Task: estimate the PBEsol ΔSCF on r2SCAN+rVV10 geometries result for a surface Hf atom (bonded to 6 F, and to N of the adsorbate; 0.2 Å below the adsorbate-free surface's top heavy atom) beside intact adsorbed HfCp(NMe2)3 on fluorinated (-111) surface of monoclinic HfO2 with 18.3 F atoms per nm² (θ = 0.76 nm⁻²) (remark: its lab check passed, but had no case like this; the surface is metastable, as it has a lower form; a bond of the surface opens; less sure, as electrons probably drifted into a level that the hole pulls down; less sure for a transition metal in a compound).
Answer: Hf 4f7/2 core-level shift with respect to the substrate line 1.35 eV